{"formula": "monoclinic CaPb2WO6", "sg": "P21/c", "xc": "r2SCAN", "V_zz(W) [×10²¹ V/m²]": -2.37, "asymmetry parameter of the electric field gradient at W": 0.85}